First-principles data

At the LDA level, a thin (11-20)-oriented layer of CsPtF₆ (thickness t ≈ 8 Å (ordered-cell indices), Cl substitution at the outermost F sites) shows a work function Φ of 6.94 eV.